formula	symmetry	case	method	remark	result
Br2CuLi4N(100)	Immm, No. 71	3.6 Å thick	r2SCAN+D4	-	EA 2.65 eV
Al3AsGaN2Sb	Cm, No. 8	-	PET-OMat-S (machine-learned potential)	doubtful: the cell and its end members may not have kept one structure	ΔH_mix relative to GaAl3N2Sb2 (Cmm2) and GaAl3N2As2 (Cmm2) 21.91 meV atom⁻¹
RbPt2Se2S	C2/m	-	DFT (LDA)	doubtful: it includes the strain energy of another functional's geometry	ΔH_mix relative to RbPt2Se3 (R-3m) and RbPt2S3 (R-3m) -1.616 meV atom⁻¹
Ag3Ti2(100)	P4/nmm, No. 129	6.7 Å thick	SevenNet-0 (machine-learned potential)	-	surface energy per unit area 1.23 J/m2
HfS	I41md, No. 109	-	DFT (r2SCAN)	-	atomic volume 17.1 Å³/atom
CN3Nb2Ti2	P4/mmm, No. 123	neutral Nb-on-Ti antisite defect (Nb_Ti) (next to 6 N), simulation box of 32 atoms	mBEEF	-	electronic density of states near the Fermi level (within about 0.4 eV) 0.431 states/eV per atom
Al2Ga2Pd2Sc3	Pm, No. 6	-	hybrid DFT (HSE06)	-	electronic density of states near the Fermi level (within about 0.4 eV) 0.445 states/eV per atom
Mg2SSe(010)	Pmmn, No. 59	21.3 Å thick	hybrid DFT (HSE06)	-	EA 2.68 eV